| crystal | system | functional | remark | result |
|---|---|---|---|---|
| (110) face of tungsten with a half monolayer of atomic oxygen adsorbed in threefold hollow positions (2×1 periodicity) | reaction MoO2Cl2 → MoOCl2* + O*, 1.13 nm² supercell | rev-vdW-DF2//r2SCAN+rVV10 | not checked against measurements; the path was followed in a higher electronic state | reaction energy (from the separated reactants to the adsorbed products) -2.19 eV |
| amorphous HfO2 with 6.7 OH per 100 Å² of surface | reaction [C5H7O2]* + HfCl4 → Cl* + [C5H7O2]HfCl3* at a full inhibitor layer of acetylacetone (enol) (bound by Hacac + OH* → C5H7O2* + H2O; 3.3 per nm²), A = 1.19 nm², P = 10 Pa | transition-state theory on rev-vdW-DF2//r2SCAN+rVV10 | not checked against measurements; from a constrained structure, not a true saddle; one patch of a glass that a learned potential made; the top may be a constrained point on the way into the layer; with estimated vibrations | log10 of the forward rate per site in s⁻¹, ignoring the reverse reaction (250 °C) 1.8 |
| clean Ru(0001) surface | reaction Cu(dmap)2 → Cu(dmap)* + dmap* (Cu(dmap)2 = bis(1-dimethylamino-2-propoxo)copper), 1.57 nm² supercell | rev-vdW-DF2//r2SCAN+rVV10 | not checked against measurements | reaction energy (from the separated reactants to the adsorbed products, with the surface annealed) -4.35 eV |
| TiN(100) (clean surface) | reaction [C3H5O]* + Ru(tmm)(CO)3 → [C3H5O]Ru(tmm)(CO)2* + CO (Ru(tmm)(CO)3 = tricarbonyl(trimethylenemethane)ruthenium) at a full inhibitor layer of acetone (bound by acetone → C3H5O* + ½ H2; 3.4 per nm²), 1.78 nm² supercell | r2SCAN+rVV10 | not checked against measurements; a higher saddle may lie on the way; from a constrained structure, not a true saddle; its electronic state is in doubt; the constraint may raise the top; the true top may be higher | activation barrier (from the adsorbed state) 2.80 eV |
| clean Cu(110) surface | reaction Ru(tmm)(CO)3 → C7H5O3Ru* + H* (by C-H scission; Ru(tmm)(CO)3 = tricarbonyl(trimethylenemethane)ruthenium), 1.08 nm² supercell | r2SCAN+rVV10 | this method missed its lab check on barriers; a higher saddle may lie on the way | transition-state energy (relative to the separated reactants) -1.75 eV |
| amorphous SiO2 with 4.1 OH per 100 Å² of surface | reaction O-H* + Ru(tmm)(CO)3 → O-Ru(CO)3(tmm·H)* (Ru(tmm)(CO)3 = tricarbonyl(trimethylenemethane)ruthenium) at a full inhibitor layer of phenylphosphonic acid (bound by PhPO3H2 + OH* → PC6H6O3* + H2O; 3.4 per nm²), A = 1.45 nm², P = 10 Pa | transition-state theory on r2SCAN+rVV10 | not checked against measurements; a surface atom is drawn up, over an unknown barrier; from a constrained structure, not a true saddle; one patch of a glass that a learned potential made; the slab has a lower form; with estimated vibrations | log10 of the prefactor of the reaction from the adsorbed state in s⁻¹ (250 °C) 11.9; log10 of the rate constant of the reaction from the adsorbed state in s⁻¹ (250 °C) -34.8 |
| clean Mo(110) surface | reaction MoO2Cl2 → MoO2Cl2* (between the inhibitors) at a full inhibitor layer of CF3C2H4SH (bound by CF3C2H4SH → C3H4SF3* + ½ H2; 5.9 per nm²), 1.54 nm² supercell | rev-vdW-DF2//r2SCAN+rVV10 | not checked against measurements; its electronic state is in doubt; the inhibitors move aside, over an unknown barrier; the top may be a constrained point on the way into the layer | activation barrier (from the adsorbed state) 3.42 eV |
| Si(100)-(2×1), with one H on each dimer atom | reaction Si-H* + Ru(dmpd)2 → Si-Ru(dmpd)* + Hdmpd (with further changes of bonds; Ru(dmpd)2 = bis(2,4-dimethylpentadienyl)ruthenium), 1.18 nm² cell, gas at 10 Pa | transition-state theory on HSE06-D3(BJ)//r2SCAN+rVV10 | r2SCAN+rVV10 missed its lab check on sticking probabilities; a lower path may exist; crowded by its periodic images; other bonds change too; the saddle may be that of another motion | log10 of the net rate per site in s⁻¹, ignoring competing reactions (150 °C) -9.1; log10 of the net rate per site in s⁻¹, ignoring competing reactions (250 °C) -7.4; log10 of the net rate per site in s⁻¹, ignoring competing reactions (350 °C) -6.3; log10 of the net rate per site in s⁻¹, ignoring competing reactions (450 °C) -5.4 |